Simulation summary

Cu3Y3Sb4 in I-43d, cubic
functional: r²SCAN, quasi-harmonic to first order
average linear CTE at 300 K (r2SCAN): 14.1 10⁻⁶/K
r²SCAN mean coefficient of linear thermal expansion (CLTE) between 300 and 1000 K: 14.5 10⁻⁶/K
r2SCAN Grüneisen parameter γ at 300 K: 1.89
constant-volume thermal pressure coefficient at 300 K from the r2SCAN functional: 3.42 MPa/K

LiSbS2 in I41/amd, tetragonal
functional: HSE06
formation energy: -0.68 eV per atom

CaMg2Cd2 in P4/mbm
functional: r²SCAN, for the best-conducting or the mean polarisation
lowest plasmon excitation energy (polarization-averaged or polarized along the best-conducting direction): 9.48 eV

Pd3Rb2S4 in Fddd, orthorhombic
functional: strained cells' stresses (r²SCAN)
longitudinal modulus M passed to AMSET: 41 GPa